Computed values

Crystal; System; Functional; Remark; Result
reaction MoF5Cl(g) + e⁻ → MoF4Cl(g) + F⁻(g); -; r²SCAN-D4//ωB97X-D3(BJ); not checked against measurements; thermochemical onset at 0 K 0.58 eV
gas-phase dissociative ionization e⁻ + Sb(NMe2)3 → Sb(NMe2)2⁺ + NMe2 + 2 e⁻; -; ωB97M-V//ωB97X-D3(BJ); not checked against measurements; thermochemical onset at 0 K 8.39 eV
polar orthorhombic (Pca21) Hf0.5Zr0.5O2 with Gd on 6.25% of the cation sites and compensating vacancies on 1.56% of the O sites; film orientation (001), biaxial strain -2%, alloy model: one Hf15Zr15Gd2O63 SQS, domain state: single, tensor axes: 1 = long axis, 3 = P direction from the fluorite reference; r²SCAN; not checked against measurements; piezoelectric charge constant d33,f of a clamped film, perpendicular to the film plane -2.03 pm/V
Si–Si oxidation by HO2⁻(aq) in silicon modeled as the SiF3-Si(SiH3)3 cluster; stepwise oxidation mechanism, 3 additional explicit waters, etchant concentration 1 mol/L; r²SCAN-D4/SMD//B3LYP-D4; this method missed its lab check; "maximum Gibbs energy rise from the reactants or any minimum to a later transition state at 25 °C 19.8 kJ mol⁻¹; lg(k/s⁻¹) per bond from Eyring theory at 25 °C and c(etchant) = 1 mol/L 9.3"